Computed values

Compound & Symmetry & Theory & Formation energy [eV per atom] \\
\hline
AuNp$_{2}$I$_{8}$ & P$\bar{1}$ & r2SCAN+rVV10 & -0.99 \\
EuNiF$_{5}$ & C2/c & r2SCAN+U & -3.21 \\
YZrNi$_{2}$ & P2$_{1}$/m & DFT-r2SCAN & -0.41 \\
Cu2NiIrO6 & P1 & r2SCAN+U & -0.82 \\